Th3OsSe2 in C2/m was studied in HSE06, where its calculated VBM–CBM gap equals 0.00 eV. orthorhombic Sr2Ge in Pnma was studied in perturbation theory (r²SCAN), where its ε∞ (AMSET input) equals 12.8. The (0001) surface of Hf5Ge3 in P6_3/mcm was studied in r2SCAN, where its surface energy per unit area equals 1.89 J/m^2. CdInPSe in R3m was studied in r²SCAN+rVV10, where its compression modulus equals 62 GPa. Mg2InTaO6 in R3 was studied in r2SCAN, where its formation enthalpy equals -2.77 eV atom⁻¹. The (101) surface of ordered BeSn0.5Si0.5P2 in I-4 was studied in r2SCAN (remark: may be polar), where its surface energy per unit area equals 1.22 J/m^2. MnPt7Ge2 in I4/mmm was studied in PBEsol, where its largest phonon-limited transport spin polarisation along any direction equals 0.00 %, its magnitude of the average transport spin polarization (electron–phonon scattering only) equals 0.00 % and its electron-phonon resistivity at room temperature along the direction of highest conductivity equals 21.30 μΩ cm. Ni2MnTi3(PO4)6 in R3 was studied in r²SCAN+U, where its G-modulus equals 59 GPa and its Young modulus equals 153 GPa. HgB4O7 in Pmn2_1 (temperature: 300, mass of: Hg, mass: 118.7) was studied in Boltzmann equation in r²SCAN, with Hg's mass set to 118.7, where its wave-like tunneling fraction of the lattice thermal conductivity at room temperature from the Boltzmann transport equation in r2SCAN with the mass of one element altered equals 7.33 %, its r2SCAN BTE 4ph share of heat-carrying phonon scattering at room temperature with mass substitution on one element equals 7.6 %, its phonon MFP at 50% κL accumulation at room temperature from the r2SCAN BTE with the atomic mass of one element modified equals 6.2 nm, its lattice thermal conductivity along the a axis at room temperature from the Boltzmann transport equation in r2SCAN with the atomic mass of one element changed equals 3.91 W m⁻¹ K⁻¹, its b-direction κph at room temperature from the Peierls–Boltzmann equation at the r²SCAN level, with one element assigned a different atomic mass equals 8.27 W m⁻¹ K⁻¹ and its lattice thermal conductivity along the c axis at room temperature (BTE, r2SCAN, one element's mass modified) equals 7.27 W m⁻¹ K⁻¹. Sr4GaSn3 in Pmm2 was studied in r²SCAN+rVV10, where its ωp (E ∥ a) equals 1.86 eV, its intraband plasma frequency for b-axis polarisation equals 3.07 eV, its intraband plasma frequency for c-axis polarisation equals 0.59 eV and its ωp (maximum over directions) equals 3.07 eV. Mg2Rh5SiB2 in P4/mbm was studied in r2SCAN, where its λep⟨(ħω)²⟩ in r²SCAN, including any correction for spin–orbit coupling equals 141 meV², its ω_log (r2SCAN, with any SOC correction) equals 23.7 meV and its depairing current density Jd of the defect-free crystal equals 0.00 MA/cm². Within Boltzmann equation in r²SCAN, BaTe2O6 in Cmcm is found to have a relative coherence contribution to the lattice thermal conductivity at room temperature (BTE, r2SCAN) of 19.00 %, a r2SCAN Boltzmann-transport lattice thermal conductivity anisotropy (highest/lowest direction) at room temperature of 3.63, a lattice thermal conductivity along the least conductive direction at room temperature (BTE, r2SCAN) of 0.71 W m⁻¹ K⁻¹, a mean relative spectral width of the phonon modes at room temperature from Boltzmann transport theory at the r²SCAN level of 3.55 % and a r²SCAN-calculated mean κph at room temperature of 1.81 W m⁻¹ K⁻¹. The (110) surface of PbLa2Te4 in I-42d was studied in r2SCAN, where its surface energy per unit area equals 0.42 J/m^2. Within r2SCAN, the (032) surface of Ag2CdSiSe3S in Pc is found to have a surface energy per unit area of 0.31 J/m^2. Within r2SCAN, Y2SiSe in I41/amd (remark: without scattering by electrons; metallic, and in good metals electrons carry most of the heat; the lattice part leaves out scattering by electrons, so may be too high) is found to have a BTE-calculated LTC along the a axis at room temperature using r2SCAN of 22.58 W m⁻¹ K⁻¹, a lattice thermal conductivity along the b axis at room temperature (BTE, r2SCAN) of 22.58 W m⁻¹ K⁻¹, a κL,c(300 K) from DFT (r2SCAN) + phonon BTE of 19.52 W m⁻¹ K⁻¹, a r2SCAN-BTE orientationally averaged lattice thermal conductivity at room temperature in the isotopically pure limit of 22.46 W m⁻¹ K⁻¹ and a highest principal lattice thermal conductivity (LTC) at room temperature from an r2SCAN phonon BTE calculation of 22.58 W m⁻¹ K⁻¹. ScGe2 in Cmcm was studied in r2SCAN, where its electron-phonon resistivity at room temperature along the direction of highest conductivity equals 13.58 μΩ cm.